Calculated properties

homogeneous gas reaction AlH(CH3)2 + H → Al(CH3)2 + H2 (abstraction by H); ωB97X-D3(BJ); Hirshfeld charge q(Al) in the first product 0.37 e; interatomic distance for the second product's new H-H bond 0.76 Å; Mayer bond order of the new H-H bond in the second product 1.00